compound, symmetry, case, functional, remark, result, experimental value
YNiGe2, Cmcm, -, optPBE-vdW, -, DOS within ~0.2 eV of EF 0.412 states/eV per atom, -
post-perovskite CaSnO3, -, -, HSE06, -, cell length a 3.120 Å; lattice parameter b 10.37 Å; lattice constant c 7.525 Å; calculated density 5.643 g/cm^3; average nearest-neighbour interatomic distance 2.120 Å; shortest interatomic distance d_min 2.047 Å, "CaSnO3 (perovskite type, Pnma): density 5.572 g/cm³ (X-ray cell volume)"
antifluorite Li2O, -, "Ir_Li, 1 in 32", HSE06, -, M_tot per cell 2 Bohr magnetons; maximum local spin moment 1.463 Bohr magnetons, -
Zr2VFe3, R-3m, "Mn_Fe, 1 in 12", PBEsol, -, cell length a 5.045 Å; lattice constant c 11.49 Å; average distance from the impurity site to the 12 nearest atoms 2.681 Å; relative change in mean atomic volume 0.511 %, -
PdAg2, Pnma, "(100) surface, 11.5 Å film", r2SCAN, -, surface energy per unit area 1.28 J m⁻², -
Cs3ClBr2, P-3m1, "Br_Cl^×, 24-atom cell", evGW0@r2SCAN, -, calculated largest Eg near the Fermi energy 7.326 eV; calculated E_gap (HOMO-LUMO) 7.326 eV, -
PbSn3Se4, Cmmm, -, LAK, -, calculated E_gap (HOMO-LUMO) 0.025 eV, -
In3P2As, P6_3mc, "(10-10) face, 7.3 Å film", r2SCAN, -, average nearest-neighbour interatomic distance 2.528 Å; slab thickness between the outermost nuclei 5.564 Å; shortest interatomic distance d_min 2.457 Å, -
Nb2MnSi2, P4/mbm, "(100) surface, 6.3 Å film", r2SCAN, not the ground state, average nearest-neighbour interatomic distance 2.495 Å; slab thickness between the outermost nuclei 5.221 Å; shortest interatomic distance d_min 2.410 Å, -
FePd2Cu, -, "(100) film, about 8 Å thick ({110} on the underlying tetragonal axes)", PBEsol, -, magnetic moment per atom 0.97 μ_B/atom, -
Ba5Ag3, Fmmm, "In_Ag (10-fold site), 1 in 12", HSE06, -, DOS within ~0.4 eV of EF 0.823 states/eV per atom, -
Cs2MgCdSbAs, I212121, -, PBEsol, -, enthalpy of formation -0.53 eV/atom, -